DFT results

Calculations on Mg<sub>3</sub>Se<sub>2</sub>S [No. 164] with DFT (r2SCAN) (remark: no self-trapped carrier was found) yield a self-trapping energy E<sub>ST</sub> of a hole of 0.00 eV.
With DFT (r2SCAN), we obtain for Cu<sub>2</sub>MgGeTe<sub>4</sub> [No. 121] (remark: no self-trapped carrier was found) a self-trapping energy E<sub>ST</sub> of a hole of 0.00 eV.
Calculations on AlSe (aluminium monoselenide) [No. 160] with r²SCAN+rVV10 (remark: no self-trapped carrier was found) yield a self-trapping energy E<sub>ST</sub> of a hole of 0.00 eV.
Calculations on Zn2GeS4 [I-4] with DFT (r2SCAN) (remark: no self-trapped carrier was found) yield a self-trapping energy E<sub>ST</sub> of a hole of 0.00 eV.
Calculations on Ti(CO<sub>3</sub>)<sub>2</sub> (titanium(IV) carbonate) [No. 205] with DFT (r2SCAN) yield a self-trapping energy E<sub>ST</sub> of a hole of 0.58 eV, a depth of the hole polaron level of 1.67 eV and a STH level depth on oxygen of 1.67 eV.
Calculations on Rb<sub>3</sub>SnO<sub>3</sub>(NH<sub>2</sub>) [No. 2] with DFT (r2SCAN) yield a self-trapping energy E<sub>ST</sub> of a hole of 0.784 eV and a depth of the hole polaron level of 1.88 eV.
With DFT (r2SCAN), we obtain for AgCuGa<sub>2</sub>O<sub>4</sub> [No. 187] (remark: no self-trapped carrier was found) a self-trapping energy E<sub>ST</sub> of a hole of 0.00 eV.
Calculations on Cu<sub>3</sub>PS<sub>4</sub> (copper(I) tetrathiophosphate) [No. 31] with r²SCAN+rVV10 (remark: no self-trapped carrier was found) yield a self-trapping energy E<sub>ST</sub> of a hole of 0.00 eV.
With DFT (r2SCAN), we obtain for BaMg<sub>2</sub>O<sub>3</sub> [No. 71] a self-trapping energy E<sub>ST</sub> of a hole of 0.39 eV, a depth of the hole polaron level of 1.49 eV and a STH level depth on oxygen of 1.49 eV.
Calculations on GaOF [Pmn21] with DFT (r2SCAN) yield a self-trapping energy E<sub>ST</sub> of a hole of 0.81 eV and a depth of the hole polaron level of 2.27 eV.
With DFT (r2SCAN), we obtain for MgBe<sub>2</sub>N<sub>2</sub> [No. 164] (remark: no self-trapped carrier was found) a self-trapping energy E<sub>ST</sub> of a hole of 0.00 eV.
With DFT (r2SCAN), we obtain for CdGaSbTe [No. 160] (remark: no self-trapped carrier was found) a self-trapping energy E<sub>ST</sub> of a hole of 0.00 eV.
Calculations on MgHf(BO<sub>3</sub>)<sub>2</sub> [No. 148] with r²SCAN+rVV10 yield a self-trapping energy E<sub>ST</sub> of a hole of 0.798 eV and a depth of the hole polaron level of 2.20 eV.
Calculations on BaYAgSe<sub>3</sub> [No. 63] with DFT (r2SCAN) (remark: no self-trapped carrier was found) yield a self-trapping energy E<sub>ST</sub> of a hole of 0.00 eV.
With DFT (r2SCAN), we obtain for RbLiSe<sub>2</sub>O<sub>7</sub> [No. 2] a self-trapping energy E<sub>ST</sub> of a hole of 0.971 eV and a depth of the hole polaron level of 2.52 eV.
With DFT (r2SCAN), we obtain for NZP-type CsZP a self-trapping energy E<sub>ST</sub> of a hole of 0.876 eV and a depth of the hole polaron level of 2.34 eV.
Calculations on In<sub>2</sub>TeS<sub>2</sub> [No. 36] with r²SCAN+rVV10 yield a self-trapping energy E<sub>ST</sub> of a hole of 0.20 eV and a depth of the hole polaron level of 0.66 eV.
With DFT (r2SCAN), we obtain for Ag2SiS3 [P21/c] (remark: no self-trapped carrier was found) a self-trapping energy E<sub>ST</sub> of a hole of 0.00 eV.
Calculations on Li<sub>2</sub>SrGeTe<sub>4</sub> [No. 121] with r²SCAN+rVV10 (remark: no self-trapped carrier was found) yield a self-trapping energy E<sub>ST</sub> of a hole of 0.00 eV.
With r²SCAN+rVV10, we obtain for Mg<sub>2</sub>Ge<sub>3</sub>O<sub>8</sub> [No. 186] a self-trapping energy E<sub>ST</sub> of a hole of 0.977 eV and a depth of the hole polaron level of 2.30 eV.
Calculations on pyrite-type MgSe<sub>2</sub> [No. 205] with r²SCAN+rVV10 (remark: no self-trapped carrier was found) yield a self-trapping energy E<sub>ST</sub> of a hole of 0.00 eV.
With DFT (r2SCAN), we obtain for Zn<sub>2</sub>InPN<sub>4</sub> [No. 31] (remark: no self-trapped carrier was found) a self-trapping energy E<sub>ST</sub> of a hole of 0.00 eV.
With r²SCAN+rVV10, we obtain for MgZn<sub>2</sub>Te<sub>3</sub> [No. 9] (remark: no self-trapped carrier was found) a self-trapping energy E<sub>ST</sub> of a hole of 0.00 eV.
With r²SCAN+rVV10, we obtain for Hg<sub>3</sub>BeSe<sub>4</sub> [No. 121] (remark: no self-trapped carrier was found) a self-trapping energy E<sub>ST</sub> of a hole of 0.00 eV.